Calculated properties

Q: What does MEAM (force field) give for CoCu (space group Pm3̄m, cubic)?
A: The volume is 11.7 Å³ per atom.